DFT results

Task: estimate the HSE result for a defect pair of a Si monovacancy and a F interstitial in zinc-blende Si₀.₅Ge₀.₅ (atomically ordered alloy, net magnetization 0 μB/cell (q = +1), 1 μB/cell (q = 0)) (remark: the same atoms are lower as another defect; the carrier changes its orbital on the way; such barriers missed their lab check, and real ones can be far lower).
Answer: Marcus activation energy for electron capture by the defect in charge state +1 0.53 eV, classical hole-capture energy barrier from the crossing of the configuration-coordinate curves, initial charge 0 0.04 eV and Marcus-theory energy barrier to hole capture, initial charge 0 0.04 eV